Computed values

According to GGA-PBEsol, tetragonal Co2PtNi (P4/mmm) (-2.4% biaxial strain in the (001) plane) has a magnetic moment of 1.12 μB per atom.
According to PBEsol+SOC, hexagonal NaPuCO5 (P6_3/mmc) (remark: doubtful) has a directionally averaged hole effective mass (harmonic mean) of 7.867 m0.
At the BEEF-vdW level, Ta8SeS3 (I4mm) (at 6 GPa) shows a mean density of states in a window of roughly ±0.4 eV centred on E_F of 0.526 states/eV per atom.
According to LAK, cubic TaC (F-43m) has a mean density of states in a window of roughly ±0.2 eV centred on E_F of 0.300 states/eV per atom and a mean Fermi velocity ⟨v_F⟩ of 7.968 10⁵ m/s.
According to LDA+U, perovskite TlMnF3 (+1% uniaxial strain along [001]) (remark: doubtful) has an average electron effective mass of 0.45 m0.
At the PET-OMat-S (machine-learned potential) level, trigonal RbMnBiCl6 (P312) shows an E_form of -1.47 eV atom⁻¹.
At the r²SCAN level, La3Ru2Ge3 (C2/m) shows an a of 16.32 Å, a b-axis lattice constant of 4.497 Å, a unit cell dimension c of 5.254 Å, a theoretical density of 7.348 g/cm^3, a mean nearest-neighbour distance of 2.718 Å and a conventional unit-cell parameter β of 101.2 deg.
According to LDA, trigonal VPtSe2Te2 (P3m1) has a magnetic moment of 0.22 μB per atom.